Calculated properties

DFT (r2SCAN) predicts that polar orthorhombic (Pca21) ZrO₂ with Ba on 3.12% of the cation sites and compensating vacancies on 1.56% of the O sites (0 GPa, Zr₃₁BaO₆₃ quasirandom supercell, single configuration) has a mean static dielectric constant at fixed strain of 26.2, a static dielectric constant for E ∥ a (long axis), clamped cell of 22.5, an εb at fixed strain (static) of 27.5 and a static relative permittivity εr along the polar c-axis at constant strain of 28.6.
DFT (LDA) gives ZrO₂ in the tetragonal P42/nmc structure with Al replacing 6.25% of the cations, charge-balanced by vacancies on 1.56% of the O sites (coherent with the (111) plane of the polar phase at 0% biaxial strain, in its own most stable orientation, one SQS supercell (Zr₃₀Al₂O₆₃)) (remark: the same calculation in r2SCAN+rVV10 missed its lab check) a mean static dielectric constant at fixed strain of 38.1, an out-of-plane static permittivity at fixed strain, fourfold axis about 55° from the film normal of 36.6, a minimum principal value of the static relative permittivity tensor at fixed strain of 21.2, an intermediate principal static dielectric constant at constant strain of 44.7 and a largest principal static relative permittivity ε^S of 48.5.
DFT-PBEsol gives ZrO₂ (polar orthorhombic, Pca2_1) co-doped with Y on 6.25% and Sc on 6.25% of cation sites, with charge-compensating vacancies on 3.12% of the O sublattice (0 GPa, Zr₂₈Y₂Sc₂O₆₂ quasirandom supercell, single configuration) (remark: a more distorted form of the stress-free polar phase is lower) a mean static dielectric constant at fixed strain of 27.8, a static dielectric constant for E ∥ a (long axis), clamped cell of 22.6, an εb at fixed strain (static) of 27.4 and a static relative permittivity εr along the polar c-axis at constant strain of 33.2.
DFT (LDA) gives perovskite SrTiO₃ with 1 Ga and 1 Ta both substituting for Ti per 8 formula units (lowest arrangement found, stress-free, space group R-3, pseudocubic axes a ≤ b ≤ c, single domain at 0 K and fixed strain) (remark: the same calculation in r2SCAN+rVV10 missed its lab check; a very soft mode makes the permittivity uncertain along one axis; functionals disagree over twofold along one direction; functionals disagree on whether it's polar; omits the quantum motion that keeps real SrTiO3 non-polar) a mean static dielectric constant ε0 of 550, an εa(0) of 550, a static permittivity in the b direction of 550 and an εc(0) of 550.
DFT-PBEsol gives monoclinic (P21/c) ZrO2 with Y on 12.5% of the cation sites and compensating vacancies on 3.12% of the O sites, with the dopants clustered on neighbouring sites (stress-free, Zr28Y4O62 cell) a mean static dielectric constant at fixed strain of 19.7, a direction-averaged optical permittivity of 5.09, a minimum principal value of the static relative permittivity tensor at fixed strain of 17.0, an intermediate principal static dielectric constant at constant strain of 20.1 and a largest principal static relative permittivity ε^S of 22.1.
DFT (LDA) predicts that ZrO₂ in the tetragonal P42/nmc structure with Mg replacing 3.12% of the cations, charge-balanced by vacancies on 1.56% of the O sites (coherent with the (111) plane of the polar phase at -1% biaxial strain, in its own most stable orientation, one SQS supercell (Zr₃₁MgO₆₃)) (remark: the same calculation in r2SCAN+rVV10 missed its lab check) has a mean static dielectric constant at fixed strain of 39.3, an out-of-plane static permittivity at fixed strain, fourfold axis about 55° from the film normal of 44.6, a minimum principal value of the static relative permittivity tensor at fixed strain of 21.1, an intermediate principal static dielectric constant at constant strain of 40.4 and a largest principal static relative permittivity ε^S of 56.5.
DFT (r2SCAN) predicts that ZrO₂ in the tetragonal P42/nmc structure with La replacing 12.5% of the cations, charge-balanced by vacancies on 3.12% of the O sites (coherent with the (001) plane of the polar phase at 0% biaxial strain, in its own most stable orientation, one SQS supercell (Zr₂₈La₄O₆₂)) (remark: the same calculation in r2SCAN+rVV10 missed its lab check; the tetragonal cell is distorted, and is tetragonal only on average; functionals disagree widely) has a mean static dielectric constant at fixed strain of 32.6, a zero-frequency out-of-plane permittivity, strain-clamped, with in-plane fourfold axis of 39.7, a minimum principal value of the static relative permittivity tensor at fixed strain of 24.1, an intermediate principal static dielectric constant at constant strain of 33.1 and a largest principal static relative permittivity ε^S of 40.7.
DFT (r2SCAN) predicts that polar orthorhombic (Pca21) ZrO2 with Ce on 6.25% of the cation sites ((111) film at +3% biaxial strain, one quasi-random Zr30Ce2O64 cell) (remark: not checked against measurements; the polar phase is strongly distorted) has a mean static dielectric constant at fixed strain of 37.4, an εzz^S (static, z along the film normal) of 40.1, a direction-averaged optical permittivity of 5.12, a static dielectric constant for E ∥ a (long axis), clamped cell of 23.1, an εb at fixed strain (static) of 38.1 and a static relative permittivity εr along the polar c-axis at constant strain of 51.0.
DFT (r2SCAN) predicts that ZrO₂ with the monoclinic P21/c structure, Bi acceptors on 18.8% of the cation sublattice, O-site vacancies (4.69%) providing charge compensation (0 GPa, Zr₂₆Bi₆O₆₁ quasirandom supercell, single configuration) has a mean static dielectric constant at fixed strain of 22.6, a minimum principal value of the static relative permittivity tensor at fixed strain of 19.5, an intermediate principal static dielectric constant at constant strain of 23.9 and a largest principal static relative permittivity ε^S of 24.3.
DFT (LDA) predicts that MgO in the rock-salt structure ((001)-oriented film under -1% biaxial strain, space group I4/mmm, pseudocubic axes with a ≤ b, single domain, 0 K, constant strain) (remark: not checked against measurements; r2SCAN+rVV10 misses the rise in permittivity seen in real (Be,Mg)O films) has a mean static dielectric constant ε0 of 9.13, a static dielectric constant perpendicular to the film of 10.4, an εa(0) of 8.50, a static permittivity in the b direction of 8.50 and an εc(0) of 10.4.
r2SCAN+rVV10 predicts that Hf₀.₅Zr₀.₅O₂ in the tetragonal P42/nmc structure with La replacing 6.25% of the cations, charge-balanced by vacancies on 1.56% of the O sites (coherent with the (001) plane of the polar phase at -3% biaxial strain, in its own most stable orientation, one SQS supercell (Hf₁₅Zr₁₅La₂O₆₃)) (remark: this method missed its lab check; the tetragonal cell is distorted, and is tetragonal only on average; functionals disagree widely) has a mean static dielectric constant at fixed strain of 44.3, a static relative permittivity perpendicular to the film (constant strain, fourfold axis normal to the film) of 20.6, a minimum principal value of the static relative permittivity tensor at fixed strain of 20.3, an intermediate principal static dielectric constant at constant strain of 40.2 and a largest principal static relative permittivity ε^S of 72.5.
r2SCAN+rVV10 gives polar orthorhombic (Pca21) Hf₀.₅Zr₀.₅O₂ with Ca on 6.25% of the cation sites and compensating vacancies on 3.12% of the O sites ((001) thin film under -2% biaxial strain, one quasirandom Hf₁₅Zr₁₅Ca₂O₆₂ supercell) (remark: not checked against measurements) a mean static dielectric constant at fixed strain of 21.9, an εzz^S (static, z along the film normal) of 25.5, a direction-averaged optical permittivity of 4.77, a static dielectric constant for E ∥ a (long axis), clamped cell of 18.9, an εb at fixed strain (static) of 21.4 and a static relative permittivity εr along the polar c-axis at constant strain of 25.5.
DFT (r2SCAN) predicts that tetragonal (P42/nmc) ZrO2 with uncompensated vacancies on 1.56% of the O sites (stress-free, Zr32O63 cell) (remark: the same calculation in r2SCAN+rVV10 missed its lab check) has a mean static dielectric constant at fixed strain of 55.8, a minimum principal value of the static relative permittivity tensor at fixed strain of 18.2, an intermediate principal static dielectric constant at constant strain of 73.3 and a largest principal static relative permittivity ε^S of 75.8.
DFT-PBEsol predicts that HfO₂ with the monoclinic P21/c structure, Cd acceptors on 9.38% of the cation sublattice, O-site vacancies (4.69%) providing charge compensation (0 GPa, Hf₂₉Cd₃O₆₁ quasirandom supercell, single configuration) has a mean static dielectric constant at fixed strain of 18.6, a minimum principal value of the static relative permittivity tensor at fixed strain of 16.1, an intermediate principal static dielectric constant at constant strain of 19.1 and a largest principal static relative permittivity ε^S of 20.7.
DFT (LDA) predicts that Hf₀.₅Zr₀.₅O₂ with the monoclinic P21/c structure, Dy acceptors on 12.5% of the cation sublattice, O-site vacancies (3.12%) providing charge compensation (0 GPa, Hf₁₄Zr₁₄Dy₄O₆₂ quasirandom supercell, single configuration) has a mean static dielectric constant at fixed strain of 18.1, a minimum principal value of the static relative permittivity tensor at fixed strain of 15.6, an intermediate principal static dielectric constant at constant strain of 18.5 and a largest principal static relative permittivity ε^S of 20.3.
DFT-PBEsol gives P42/nmc tetragonal Hf₀.₅Zr₀.₅O₂ containing 6.25% germanium on the metal sites (coherent with the (111) plane of the polar phase at -3% biaxial strain, in its own most stable orientation, one SQS supercell (Hf₁₅Zr₁₅Ge₂O₆₄)) (remark: the same calculation in r2SCAN+rVV10 missed its lab check; the tetragonal cell is distorted, and is tetragonal only on average) a mean static dielectric constant at fixed strain of 28.5, an out-of-plane static permittivity at fixed strain, fourfold axis about 55° from the film normal of 33.0, a minimum principal value of the static relative permittivity tensor at fixed strain of 17.1, an intermediate principal static dielectric constant at constant strain of 29.3 and a largest principal static relative permittivity ε^S of 39.1.
hybrid DFT (HSE06) gives tetragonal (P42/nmc) Hf0.5Zr0.5O2 with Ce on 18.8% of the cation sites (stress-free, one quasi-random Hf13Zr13Ce6O64 cell) (remark: the same calculation in r2SCAN+rVV10 missed its lab check; the tetragonal cell is distorted, and is tetragonal only on average) a mean static dielectric constant at fixed strain of 32.8, a minimum principal value of the static relative permittivity tensor at fixed strain of 24.5, an intermediate principal static dielectric constant at constant strain of 33.1 and a largest principal static relative permittivity ε^S of 40.7.
r2SCAN+rVV10 with PBEsol's Born charges and ε∞ gives TiO₂:Sn (rutile, 1 Sn_Ti in 8 f.u.) (P1 structure, (101) film constrained to the MoO₂ lattice, directions refer to the ideal rutile cell, single-domain response at fixed strain and 0 K) (remark: this method missed its lab check; for one orientation of the dopants; the cell is polar, so this may be a frozen ferroelectric's response; undoped rutile TiO2 comes out much too soft) a mean static dielectric constant ε0 of 103, a static dielectric constant perpendicular to the film of 120, an εa(0) of 84.7, a static permittivity in the b direction of 95.8 and an εc(0) of 129.
DFT (r2SCAN) predicts that ZrO₂ in the tetragonal P42/nmc structure with Gd replacing 6.25% of the cations, charge-balanced by vacancies on 1.56% of the O sites (coherent with the (111) plane of the polar phase at +2% biaxial strain, in its own most stable orientation, one SQS supercell (Zr₃₀Gd₂O₆₃)) (remark: the same calculation in r2SCAN+rVV10 missed its lab check; the tetragonal cell is distorted, and is tetragonal only on average; functionals disagree widely) has a mean static dielectric constant at fixed strain of 48.0, an out-of-plane static permittivity at fixed strain, fourfold axis about 55° from the film normal of 29.1, a minimum principal value of the static relative permittivity tensor at fixed strain of 21.0, an intermediate principal static dielectric constant at constant strain of 34.4 and a largest principal static relative permittivity ε^S of 88.8.
hybrid DFT (HSE06) predicts that substoichiometric polar Pca2_1 Hf₀.₇₅Zr₀.₂₅O₂ with uncompensated oxygen vacancies occupying 6.25% of the O sublattice (0 GPa, Hf₂₄Zr₈O₆₀ quasirandom supercell, single configuration) (remark: not checked against measurements) has a mean static dielectric constant at fixed strain of 22.4, a direction-averaged optical permittivity of 5.33, a static dielectric constant for E ∥ a (long axis), clamped cell of 19.6, an εb at fixed strain (static) of 24.3 and a static relative permittivity εr along the polar c-axis at constant strain of 23.4.
DFT (r2SCAN) gives polar o-Hf₀.₅Zr₀.₅O₂ with 6.25% of the cations replaced by Ti ((001) thin film under -2% biaxial strain, one quasirandom Hf₁₅Zr₁₅Ti₂O₆₄ supercell) (remark: not checked against measurements) a mean static dielectric constant at fixed strain of 23.8, an εzz^S (static, z along the film normal) of 25.4, a direction-averaged optical permittivity of 5.01, a static dielectric constant for E ∥ a (long axis), clamped cell of 20.8, an εb at fixed strain (static) of 25.0 and a static relative permittivity εr along the polar c-axis at constant strain of 25.4.
r2SCAN+rVV10 predicts that tetragonal-phase ZrO₂ with space group P42/nmc (εxx = εyy = 0% referred to the polar phase's (101) plane, this phase's own lowest-energy orientation) (remark: this method missed its lab check) has a mean static dielectric constant at fixed strain of 47.5, an out-of-plane static permittivity at fixed strain, fourfold axis about 45° from the film normal of 40.6, a minimum principal value of the static relative permittivity tensor at fixed strain of 18.1, an intermediate principal static dielectric constant at constant strain of 60.8 and a largest principal static relative permittivity ε^S of 63.7.
DFT (r2SCAN) predicts that Y,Ga-codoped t-ZrO₂ (P42/nmc) with 3.12% Y and 3.12% Ga on the cation sublattice and 1.56% of O sites vacant for charge compensation (0 GPa, Zr₃₀YGaO₆₃ quasirandom supercell, single configuration) (remark: the same calculation in r2SCAN+rVV10 missed its lab check) has a mean static dielectric constant at fixed strain of 45.9, a minimum principal value of the static relative permittivity tensor at fixed strain of 19.6, an intermediate principal static dielectric constant at constant strain of 56.6 and a largest principal static relative permittivity ε^S of 61.5.
DFT-PBEsol gives monoclinic Hf₀.₅Zr₀.₅O₂ (P21/c) (coherent with the (001) plane of the polar phase at +1% biaxial strain, in its own most stable orientation, one SQS supercell (Hf₁₆Zr₁₆O₆₄)) (remark: not checked against measurements) a mean static dielectric constant at fixed strain of 20.1, a strain-clamped static relative permittivity normal to the film, longest cell axis out of plane and unique twofold axis in plane of 16.4, a direction-averaged optical permittivity of 5.16, a minimum principal value of the static relative permittivity tensor at fixed strain of 16.2, an intermediate principal static dielectric constant at constant strain of 21.6 and a largest principal static relative permittivity ε^S of 22.6.
DFT-PBEsol gives polar orthorhombic HfO₂ (space group Pca2_1) with 6.25% of the cations replaced by Gd and 6.25% by Nb (0 GPa, Hf₂₈Gd₂Nb₂O₆₄ quasirandom supercell, single configuration) a mean static dielectric constant at fixed strain of 23.8, a static dielectric constant for E ∥ a (long axis), clamped cell of 21.1, an εb at fixed strain (static) of 26.5 and a static relative permittivity εr along the polar c-axis at constant strain of 23.7.
hybrid DFT (HSE06) gives m-HfO₂ (space group P21/c) with substitutional La at 3.12% of cation sites and F at 1.56% of anion sites (0 GPa, Hf₃₁LaO₆₃F quasirandom supercell, single configuration) a mean static dielectric constant at fixed strain of 17.3, a minimum principal value of the static relative permittivity tensor at fixed strain of 14.6, an intermediate principal static dielectric constant at constant strain of 17.8 and a largest principal static relative permittivity ε^S of 19.4.
r2SCAN+rVV10 with PBEsol's Born charges and ε∞ gives the layered Ruddlesden-Popper perovskite Sr₃Zr₂O₇ ((001) film at 0% biaxial strain, space group Cmc21, the ideal Ruddlesden-Popper cell's axes a ≤ b, single domain at 0 K and fixed strain) (remark: not checked against measurements) a mean static dielectric constant ε0 of 26.7, a static dielectric constant perpendicular to the film of 18.2, an εa(0) of 30.9, a static permittivity in the b direction of 30.9 and an εc(0) of 18.2.
DFT (r2SCAN) gives orthorhombic Pca2_1 Hf₀.₅Zr₀.₅O₂ doped with Ge on 3.12% of the cation sites, with uncompensated vacancies on 1.56% of the O sites (0 GPa, Zr₁₆Hf₁₅GeO₆₃ quasirandom supercell, single configuration) (remark: not checked against measurements) a mean static dielectric constant at fixed strain of 24.2, a direction-averaged optical permittivity of 4.91, a static dielectric constant for E ∥ a (long axis), clamped cell of 22.0, an εb at fixed strain (static) of 25.3 and a static relative permittivity εr along the polar c-axis at constant strain of 25.3.
hybrid DFT (HSE06) predicts that polar orthorhombic (Pca21) HfO₂ with Er on 18.8% of the cation sites and compensating vacancies on 4.69% of the O sites (0 GPa, Hf₂₆Er₆O₆₁ quasirandom supercell, single configuration) (remark: the polar phase is strongly distorted; linear only in small fields) has a mean static dielectric constant at fixed strain of 24.1, a static dielectric constant for E ∥ a (long axis), clamped cell of 20.3, an εb at fixed strain (static) of 23.3 and a static relative permittivity εr along the polar c-axis at constant strain of 28.8.
DFT (r2SCAN) predicts that tetragonal (P42/nmc) HfO2 with Sc on 6.25% of the cation sites and F on 3.12% of the anion sites (stress-free, one quasi-random Hf30Sc2O62F2 cell) (remark: the same calculation in r2SCAN+rVV10 missed its lab check) has a mean static dielectric constant at fixed strain of 89.1, a minimum principal value of the static relative permittivity tensor at fixed strain of 17.8, an intermediate principal static dielectric constant at constant strain of 71.4 and a largest principal static relative permittivity ε^S of 178.2.
DFT-PBEsol gives ZrO₂ (polar orthorhombic, Pca2_1) co-doped with La on 6.25% and Gd on 6.25% of cation sites, with charge-compensating vacancies on 3.12% of the O sublattice (0 GPa, Zr₂₈La₂Gd₂O₆₂ quasirandom supercell, single configuration) (remark: the polar phase is strongly distorted; linear only in small fields) a mean static dielectric constant at fixed strain of 32.3, a static dielectric constant for E ∥ a (long axis), clamped cell of 24.1, an εb at fixed strain (static) of 30.1 and a static relative permittivity εr along the polar c-axis at constant strain of 42.7.
hybrid DFT (HSE06) gives polar orthorhombic (Pca21) Hf₀.₂₅Zr₀.₇₅O₂ with Sr on 3.12% of the cation sites and compensating vacancies on 1.56% of the O sites (0 GPa, Zr₂₄Hf₇SrO₆₃ quasirandom supercell, single configuration) a mean static dielectric constant at fixed strain of 24.1, a static dielectric constant for E ∥ a (long axis), clamped cell of 20.8, an εb at fixed strain (static) of 25.4 and a static relative permittivity εr along the polar c-axis at constant strain of 26.2.